{"compound": "TiB2", "space_group": "P6/mmm", "system": "Si migration by the interstitial mechanism", "method": "RPBE on r2SCAN geometries", "remark": "not checked against measurements; may not be converged with the cell's size", "dissolution energy of Si at the rate-limiting saddle point (reference: bulk silicon) [eV]": 11.14}
{"compound": "zirconium", "space_group": "P6_3/mmc", "system": "interstitial Co (Co(i)) diffusion", "method": "PBEsol on r2SCAN geometries", "remark": "not checked against measurements; a lower path may be missing", "dissolution energy of Co at the rate-limiting saddle point (reference: bulk cobalt) [eV]": 0.94}